Simulation summary

Within HSE06, a neutral Ta-on-V antisite in Ta3VN4 (P-6m2) (32-atom cell, from the pure elements) (remark: doubtful: it includes the strain energy of another functional's geometry) is found to have a formation enthalpy of -0.52 eV.
Within PET-OMat-S (machine-learned potential), a neutral N interstitial in La5Ag2Sb (I4/mcm) (32-atom supercell, referenced to the pure elements) is found to have a formation enthalpy of -2.85 eV.
A neutral vacancy on the C sublattice (next to 3 Mo and 3 Ta) in Ta2WMoC4 (P3m1) (32-atom supercell, referenced to the pure elements) was studied in HSE06 (remark: doubtful: it includes the strain energy of another functional's geometry), where its formation enthalpy equals 1.29 eV.
Within HSE06, a neutral vacancy on the Si sublattice (next to 5 Nb, 3 Si and 2 Ta) in Ta2Nb4Si5 (C2/c) (44-atom supercell, referenced to the pure elements) (remark: doubtful: it includes the strain energy of another functional's geometry) is found to have a formation enthalpy of 2.45 eV.
Within vdW-DF3-opt2, a neutral Al vacancy in NbAlC (P4/nmm) (48-atom cell, from the pure elements) (remark: doubtful: it includes the strain energy of another functional's geometry) is found to have a formation enthalpy of 0.38 eV.
Within mBEEF, a neutral Ag vacancy (site 1 of 2) in Pt13Ag3 (P-6m2) (48-atom cell, Pt-rich) (remark: doubtful: it includes the strain energy of another functional's geometry) is found to have a formation enthalpy of 1.41 eV.
A neutral vacancy on the C sublattice (next to 2 Hf, 3 Ta and 1 V) in HfTa4VC4 (P2/m) (30-atom supercell, referenced to the pure elements) was studied in r2SCAN+SOC (remark: doubtful: it includes the strain energy of another functional's geometry), where its formation enthalpy equals 2.32 eV.
Within LDA, a neutral Al interstitial in GaAl6PAs6 (R3m) (42-atom cell, from the pure elements) (remark: doubtful: it includes the strain energy of another functional's geometry) is found to have a formation enthalpy of 2.50 eV.
Within r2SCAN+D3(BJ)+SOC, a neutral vacancy on the Al sublattice in LaInAl (Pnma) (24-atom supercell, referenced to the pure elements) (remark: doubtful: it includes the strain energy of another functional's geometry) is found to have a formation enthalpy of 1.31 eV.
A neutral Sn-on-Pt antisite defect (site 2 of 5) in Pt12GaSn3 (P4/mmm) (32-atom supercell, referenced to the pure elements) was studied in MACE-MPA-0 (machine-learned potential), where its formation enthalpy equals 1.68 eV.
A neutral Li interstitial in SrScAgSSe2 (Cmcm) (36-atom supercell, referenced to the pure elements) was studied in PBEsol, where its formation enthalpy equals -0.03 eV.
A neutral vacancy on the Na sublattice (site 1 of 2) in Na2CdMnCl6 (R3) (30-atom supercell, referenced to the pure elements) was studied in HSE06 (remark: doubtful: it includes the strain energy of another functional's geometry), where its formation enthalpy equals 4.85 eV.
Within PBEsol, a neutral vacancy on the Ag sublattice (site 3 of 5) in PdAu3Ag5Sn3 (P3m1) (48-atom supercell, referenced to the pure elements) is found to have a formation enthalpy of 1.24 eV.
A neutral Ga-on-B antisite defect in Ga4BAs5 (R3m) (70-atom supercell, referenced to the pure elements) was studied in PET-OMat-S (machine-learned potential), where its formation enthalpy equals -2.20 eV.
A neutral vacancy on the In sublattice (next to 1 In and 3 Te) in InGaSTe (Pm) (32-atom supercell, referenced to the pure elements) was studied in LDA (remark: doubtful: it includes the strain energy of another functional's geometry), where its formation enthalpy equals 2.48 eV.
A neutral vacancy on the Ga sublattice (next to 2 N) in Ga5NAs4 (Imm2) (30-atom supercell, referenced to the pure elements) was studied in PBEsol, where its formation enthalpy equals 2.28 eV.